DFT results

| Compound | Space group | System | Method | Remark | Substitution energy E_sub [eV] |
|---|---|---|---|---|---|
| Sr8Bi4OF2 | I4/mmm | Ge substituting for Bi (14-fold site), 1 in 8 | r²SCAN+D3(BJ) | - | 2.10 |
| Al3GaPAs3 | Pmm2, #25 | Ga-site In, site fraction 1/4 | PET-MAD-S 1.6+D3(BJ) (machine-learned potential) | - | 0.24 |
| NiLaSrO4 | I4mm, #107 | Ni-site Si, site fraction 1/5 | PBEsol | doubtful | -5.06 |
| ZrScBa2O6 | Fm-3m, #225 | O-site S, site fraction 1/18 | TM | doubtful: it includes the strain energy of another functional's geometry | 3.07 |
| Pt3RhSc3 | R-3, #148 | Rh-site Pd (14-fold site), site fraction 1/4 | PBEsol | - | -0.36 |
| Ni8Y3Ca | Cm, #8 | Ni-site Fe (site 3 of 4), site fraction 1/24 | PBEsol | - | 0.79 |
| In2Sb2S3Te3 | R3m | Br substituting for S (site 3 of 3), 1 in 12 | rVV10 | - | -0.26 |
| rock-salt ZrC | - | Zr-site Cd, site fraction 1/16 | BEEF-vdW | doubtful: it includes the strain energy of another functional's geometry | 6.63 |
| CoPt3 | Pm-3m | Al substituting for Co, 1 in 8 | PBEsol | - | -2.34 |
| NiEu2BaO5 | Immm, #71 | Ba-site Rb, site fraction 1/4 | PBEsol | - | 2.70 |
| ZnRh3 | I4/mmm, #139 | Zn-site Hg, site fraction 1/8 | mBEEF | doubtful: it includes the strain energy of another functional's geometry | 1.67 |
| ReCaBa2O6 | I4/m, #87 | Re-site Tc, site fraction 1/4 | PBEsol | doubtful | 0.78 |
| SnCd3Se4 | I-42m, #121 | Sn-site Al, site fraction 1/4 | LDA | doubtful: it includes the strain energy of another functional's geometry | -0.73 |
| Sn2Zn2AsSb3 | C2, #5 | Sb-site Se (site 1 of 2), site fraction 1/12 | PET-OMat-S (machine-learned potential) | - | -0.46 |
| Cs2ScCl5 | P4/mmm | I substituting for Cl (6-fold site), 1 in 20 | AM05 | doubtful: it includes the strain energy of another functional's geometry | 1.46 |
| Cu2ZnAlSe4 | I-42m | Cd substituting for Al, 1 in 4 | HSE06 | - | 2.03 |